Computed values

With r2SCAN+D3(BJ), we obtain for In3Ga2As4P [Cm] an electron band mass of 0.04 m_e.
With LDA, we obtain for Ba4AsSe2Br [P2/m] an electron band mass of 0.34 m_e.
Calculations on RbAlBr$_3$Cl$_3$ [P1] with r2SCAN+D3(BJ)-ATM (remark: doubtful) yield an electron band mass of 1.14 m_e.
Calculations on SnSi$_5$Ge$_4$ [Imm2] with HSE06 (remark: doubtful) yield an electron band mass of 0.26 m_e.
Calculations on Li$_2$PtO$_3$ [C2/m] with BLYP yield an electron band mass of 1.29 m_e.
Calculations on SrPdBi$_2$O$_6$ [R3] with r²SCAN yield an electron band mass of 1.17 m_e.
Calculations on InB$_4$N$_5$ [Imm2] with LDA yield an electron band mass of 0.49 m_e.
With r2SCAN+rVV10, we obtain for CdGe$_2$O$_2$Br$_2$ [C2/m] an electron band mass of 0.46 m_e.
Calculations on Rb$_4$ClBr$_3$ [Pm-3m] with optB88-vdW yield an electron band mass of 0.38 m_e.
With PBEsol+D3(BJ), we obtain for MgCdZnTe$_2$Se [C2] an electron band mass of 0.11 m_e.
Calculations on CuNO$_3$ [R-3c] with TASK (remark: doubtful) yield an electron band mass of 7.14 m_e.
With LDA, we obtain for YBO$_2$Se [Cmc2$_1$] an electron band mass of 1.76 m_e.
Calculations on Rb2Mg2AsSb [P4mm] with r²SCAN yield an electron band mass of 0.18 m_e.
With PBEsol, we obtain for Pb3ZnSTe3 [Amm2] an electron band mass of 0.18 m_e.
With LDA, we obtain for AgLiZnTe2 [P3m1] (remark: doubtful: the gap is so narrow that the bands may be inverted) an electron band mass of 0.06 m_e.
Calculations on TiAsPO$_6$F$_2$ [P3m1] with r2SCAN+D3(BJ) (remark: doubtful) yield an electron band mass of 1.24 m_e.